{"compound": "Bi1 Sb1 Se3", "space_group": "P21/c, No. 14", "method": "r2SCAN+D4", "volume [Å³ per atom]": 28.7}
{"compound": "ordered Mg0.8Cd0.2S", "space_group": "I-4m2, No. 119", "method": "r2SCAN", "shear modulus [GPa]": 20, "Young's modulus [GPa]": 54}
{"compound": "Pb1 Pt2 Sm3 Y2", "space_group": "I-42m, No. 121", "method": "r2SCAN", "volume [Å³ per atom]": 26.9}
{"compound": "AgI", "space_group": "P4/nmm", "system": "(103) surface", "method": "r2SCAN+rVV10", "remark": "perhaps lowered by a distortion", "surface energy [J/m²]": 0.24}